First-principles data

With RPA@r2SCAN, we obtain for HfAlNbN3 (P3m1) an energy of formation of -1.33 eV/atom.
Calculations on Hg2TlAlCl4 (Cm) with LDA yield a hole mass (harmonic mean over directions) of 0.196 m_e.
With r2SCAN+D3(BJ)-ATM, we obtain for Ga4B2N4AsP (Cm) (remark: doubtful) a mean electron mass of 0.23 m_e.
Calculations on inverse spinel Mg2TiO4 (Imma) (under biaxial strain of +3% in the (001) plane) with vdW-DF-cx yield a mean electron mass of 1.65 m_e.
Calculations on a sheet of GeBiSbTe4 (in-plane ε_xx = ε_yy = +3.6%) with r²SCAN (remark: doubtful) yield an electron affinity of 5.38 eV.
Calculations on ordered Ba0.5Sr0.5FeO3 (P4/mmm) (sheared by +2.25% between the [001] and [100] axes) with vdW-DF yield a net moment of 0.72 μB/atom.
With SevenNet-l3i5 (machine-learned potential), we obtain for RhBiSe (P213) (+3% biaxial strain in the (111) plane) a volume of 22.3 Å³/atom.
With PBEsol, we obtain for Pt6Al (R-3) a volume of 14.9 Å³/atom.
Calculations on K3AsS4 (I-43m) (using the Rb3AsS4 cell parameters) with LDA yield a calculated smallest direct gap of 1.906 eV.
Calculations on LiNbO3-type MgTiO3 (under biaxial strain of -1% in the (0001) plane) with PBEsol yield a hole mass (harmonic mean over directions) of 1.766 m_e, an energy relative to the unstrained cell of 2.415 meV/atom and a mean in-plane stress, positive in tension of -3.849 GPa.
Calculations on BiAsSb2S3Te3 (Pm) with r2SCAN+D3(BJ) yield a density of 5.927 g/cm³, a mean distance to the nearest neighbour of 2.690 Å, a lattice constant a of 6.883 Å, a lattice constant b of 3.997 Å, a lattice constant c of 10.51 Å and a β of the conventional cell of 102.8 °.
Calculations on CrPtNi6 (P4/mmm) with PET-OMat-S (machine-learned potential) yield an elastic Debye temperature of 417.9 K.